First-principles data

DFT (PBEsol) gives the Σ3 (55-1)/(117)[1-10] asymmetric tilt grain boundary in CsCl-type RuAl (remark: not checked against measurements) a σ_GB (grain boundary energy) of 1.419 J m⁻².

CCSD(T)//PBE0-D3(BJ) predicts that the gas-phase reaction Ni(CH2CHCH2)2 → Ni + CH2CHCH2CH2CHCH2 (remark: not checked against measurements; a large T1 diagnostic; a ground state's spin is unsure) has an enthalpy of reaction at 298 K of 333.1 kJ mol⁻¹.

transition-state theory on optB88-vdW//r²SCAN+rVV10 gives the reaction [C2H3O2]* + Ta(NMe2)5 → NMe2* + [C2H3O2]Ta(NMe2)4 (Ta(NMe2)5 = pentakis(dimethylamido)tantalum) at a full inhibitor layer of acetic acid (bound by AcOH + OH* → C2H3O2* + H2O; 0.7 per nm²) on amorphous SiO2 with a methylated surface, used as a model of SiOCH, having 2.8 Si-CH3 and 1.4 OH per square nanometer (1.45 nm² supercell, gas pressure 10 Pa) (remark: not checked against measurements; one patch of a glass that a learned potential made; the slab may have a lower form; with estimated vibrations) a log10(k/s⁻¹) from the adsorbed state at 250 °C of -5.9.

optB88-vdW//r²SCAN+rVV10 gives the reaction N-H* + Mo(MeCp)(CO)2(NO) → N-Mo(CO)2(NO)* + MeCpH (Mo(MeCp)(CO)2(NO) = dicarbonyl(methylcyclopentadienyl)(nitrosyl)molybdenum) on amorphous Si3N4 with 4.3 NH2 and 4.3 NH per 100 Å² of surface (1.16 nm² of surface per supercell) (remark: not checked against measurements; its edge-sharing tetrahedra may be unusually reactive; one patch of a glass that a learned potential made; the slab has a lower form) a ΔE_rxn (separated reactants → adsorbed products) of 0.08 eV, a ΔE, separated reactants → separated products of 0.53 eV, an overall reaction energy, separated reactants to separated products (annealed surface) of 0.21 eV and a ΔE_des (gaseous product) of 0.44 eV.

r²SCAN on r²SCAN+rVV10 geometries gives an N atom (in F2N; bonded to 2 F, and to Si of the surface) of reacted NF3 (split into F2N (on Si) and F (on Si)) on Si(111) surface with each outermost Si atom capped by one H atom (coverage 0.87 × 10¹⁴ cm⁻²) (remark: other products may be lower; less sure, as electrons probably drifted into a level that the hole pulls down) a QTAIM charge of N in the presence of the core hole, including the hole's charge of -0.10 e and an adsorbate's uptake of Bader electrons in response to core ionisation (overstates the charge transfer) of 0.40.

r²SCAN + transition-state theory with a kT/h prefactor predicts that a dangling bond on an N atom bonded to two Si, near Si3N4/polar-GaN interfaces (5.2 Å into the amorphous Si3N4 from interface 1, the Ga face, (0001), of GaN against Si3N4, total charge 0, reaction: N• + H2 → N-H + H) (remark: one path at one site in one model; not checked against measurements) has a log₁₀ of the forward reaction rate (s⁻¹) including zero-point energy at 125 °C of 6.7, a log₁₀ of the forward reaction rate (s⁻¹) including zero-point energy at 400 °C of 9.5, a log10 of the ZPE-corrected reverse rate constant in s⁻¹ at 125 °C of 5.0 and a log10 of the ZPE-corrected reverse rate constant in s⁻¹ at 400 °C of 8.5.

HSE06 on r²SCAN geometries gives a Zn atom (bonded to 4 O; 3.47 Å from the defect) at an O vacancy (charge 0; the missing O was bonded to 1 Ga and 2 Zn; nearest metals Zn at 1.4 Å, Zn at 1.6 Å, Ga at 1.6 Å, Zn at 3.5 Å and Ga at 3.6 Å) in low-density amorphous InGaZnO4 (5.24 g/cm³) (remark: such values missed their lab check; a learned potential made the glass) a ⁶⁷Zn NQCC (C_Q) of -18.9 MHz.

DFT (r2SCAN) predicts that wurtzite AlN with Er on 33.3% of the cation sites (stress-free, one quasi-random Al32Er16N48 cell) (remark: the same calculation in r2SCAN+rVV10 missed its lab check) has a kt² of 13.4 %.